| Formula | Space group | Method | Result |
|---|---|---|---|
| monoclinic Li4Co3Fe(PO4)4 | No. 6 | r²SCAN+U | μ_0M 0.041 T |
| rhombohedral PrMn7O12 | No. 148 | r²SCAN+U | plasma frequency ω_p 1.95 eV; Fermi-surface rms average of v_F 3.84 ×10⁵ m/s; ρλ 53.1 ×10⁻¹⁶ Ω m²; lowest Drude plasma frequency 1.73 eV; highest plasma frequency ω_p in any direction 2.06 eV; ρλ product along the best axis 46.9 ×10⁻¹⁶ Ω m² |
| rhombohedral Th3N4 | No. 166 | r²SCAN + SOC | valence-band spin splitting 0.00 meV; k-linear spin-splitting coefficient of the valence band 0.00 eV Å; spin-splitting energy ΔE (CB) 0.00 meV; k-linear conduction-band spin-splitting coefficient 0.00 eV Å |
| trigonal BaCaCu2As2 | No. 164 | r2SCAN | real part of the relative permittivity at 633 nm 17; absorptive part ε_2 of the complex permittivity for 633 nm light 14 |
| monoclinic SrEu(OH)2I2 | No. 8 | r²SCAN+U | average europium spin moment with its induced spin polarisation included 6.98 Bohr magnetons |
| trigonal SrScRuO6 | No. 149 | r2SCAN | plasma frequency ω_p 0.37 eV; Fermi-surface rms average of v_F 0.59 ×10⁵ m/s; ρλ 235 ×10⁻¹⁶ Ω m²; lowest Drude plasma frequency 0.31 eV; highest plasma frequency ω_p in any direction 0.46 eV; ρλ product along the best axis 161 ×10⁻¹⁶ Ω m² |
| orthorhombic SrCa2CrF8 | No. 47 | r²SCAN+U | zz component of the Sr electric-field-gradient tensor in its principal axis system 1.71 ×10²¹ V/m²; electric field gradient asymmetry η at the strontium nucleus 0.65; magnitude of C_Q(Sr) 12.6 MHz; Sr NQR frequency ν_NQR (highest line) 2.02 MHz; zz component of the Ca electric-field-gradient tensor in its principal axis system 2.50 ×10²¹ V/m²; electric field gradient asymmetry η at the calcium nucleus 0.78 |
| tetragonal Ti4WIr5 | No. 123 | r2SCAN | C11 469 GPa; C12 136 GPa; C13 193 GPa; C33 407 GPa; C44 96.3 GPa; C66 67.1 GPa |
| Sc2SbO2 | I4/mmm | r2SCAN | shortest Sc–O bond length 2.07 Å; shortest Sc–Sb bond length 3.34 Å |
| trigonal NpCm2O6 | No. 164 | r2SCAN | atomic volume 13.6 Å³/atom |
| rhombohedral Li6TlNbO6 | No. 166 | r2SCAN | atomic volume 10.2 Å³/atom |
| NaFeHfS3 | P-1 | r²SCAN shifted to the HSE06 gap | refractive index n for 589 nm light polarised at 13° to the c axis 2.49; index of refraction at 13° to the b-axis for a wavelength of 589 nm 2.50; principal refractive index at 589 nm (31° from a) 3.27 |
| tetragonal Ti5Al2Sn | No. 139 | r2SCAN | N(E_F) including spin-orbit coupling 0.71 per eV per atom |
| tetragonal HfTi2Pd9 | No. 123 | r2SCAN | μ_0M 0.012 T; spin polarisation at the Fermi level 47 % |
| rhombohedral Sc4IrPd2 | No. 166 | r2SCAN | unscreened free-carrier plasma energy ħω_p 3.43 eV; smallest principal value of unscreened ħω_p 3.23 eV; lowest volume plasmon energy E_p 11.60 eV; localized surface plasmon resonance quality factor −ε_1/ε_2 at 633 nm 0.12; α_s (opaque sample) 45 %; visible transmittance T_vis at a film thickness of 10 nm 35 % |
| Sr3Pd2Si4 | C2/m | r2SCAN | electronic density of states at the Fermi level N(E_F) 0.32 per eV per atom |
| Cs2PdH2 | I4/mmm | r²SCAN+rVV10 | distance to the convex hull 0.0 meV atom⁻¹; cohesive energy of the solid 2.45 eV/atom; ρ_calc 4.82 g cm⁻³ |
| monoclinic Cs2K2OsO4 | No. 12 | r2SCAN | Weiss temperature -7.3 K |
| NaTlAs2O6 | C2/c | r2SCAN | shortest As–O bond length 1.63 Å; shortest Na–O bond length 2.30 Å; shortest Tl–O bond length 2.80 Å |
| cubic LaYAgIn | No. 216 | r2SCAN | imaginary part of the interband dielectric function at 3 eV 9.8; imaginary part of the interband dielectric function at 5 eV 4.7 |
| Ca8RhZn2 | C2/m | r2SCAN | bulk modulus B_0 26 GPa |
| rhombohedral Hf4MnIr2 | No. 166 | r2SCAN | Bader partial charge averaged over Hf sites 1.54 e; Bader partial charge averaged over Mn sites -0.63 e; Bader partial charge averaged over Ir sites -2.76 e |
| orthorhombic Sr3Zn9In2 | No. 71 | r2SCAN | E_f -0.25 eV/atom |
| orthorhombic YAu6Zn6 | No. 71 | r2SCAN | number of electrons in occupied 4d states per Y atom 2.4; centre of gravity of the occupied Y 4d states with respect to the Fermi energy -3.18 eV; number of electrons in occupied 5d states per Au atom 9.7; centre of gravity of the occupied Au 5d states with respect to the Fermi energy -4.92 eV; number of electrons in occupied 3d states per Zn atom 10; centre of gravity of the occupied Zn 3d states with respect to the Fermi energy -7.85 eV |